Simulation summary

DFT-HSE06 gives Cs2 Mn1 Sn1 Te4 (Fddd, no. 70) a theoretical band-gap energy of 1.18 eV.